* tetragonal LaVO4 (I41/amd), +3% equibiaxial strain in (100), other strain components zero: r²SCAN me* 1.28 mₑ
* BrF3 (Cmc21), +3% strain applied along the [001] axis: DFT-LDA me* 1.51 mₑ
* Sr3HfTi2O9 (P4/mmm): GGA-PBE me* 0.66 mₑ
* ordered CsCl0.25Br0.75 (Cmmm), -1.5% equibiaxial strain in (001), other strain components zero: GGA-PBE me* 0.33 mₑ
* ordered GaSe0.5S0.5 (P-6m2): DFT-LDA me* 0.14 mₑ
* ordered AlTa0.5Nb0.5O4 (I-4m2): DFT-LDA me* 1.75 mₑ
* GeSi11 (P3m1): GFN1-xTB (tight binding) me* 0.34 mₑ
* ScGa2In3N6 (C2/m), +3% uniaxial strain along [001], other dimensions held: GGA-PBEsol me* 0.12 mₑ
* ordered MgGe0.5Sn0.5N2 (Pc), +2% equibiaxial strain in (001), other strain components zero: GGA-PBE me* 0.18 mₑ
* Cd6Te5Se (P31m), (0001) in-plane biaxial strain of +2.4%: r²SCAN me* 0.09 mₑ
* ZrSi2O6 (C222): optB88-vdW me* 0.63 mₑ
* ordered TlMg0.5Zn0.5H3 (Fm-3m), +2.4% equibiaxial strain in (110), other strain components zero: GGA-PBEsol me* 0.26 mₑ
* niningerite (MgS): DFT-LDA me* 0.34 mₑ
* YGaAl2N4 (P3m1): GGA-PBE me* 0.22 mₑ
* TiSiC2 (P3m1): WC me* 0.91 mₑ
* Cd2SnGeO6 (R3), +1.6% biaxial strain in the (0001) plane: GGA-PBE me* 0.15 mₑ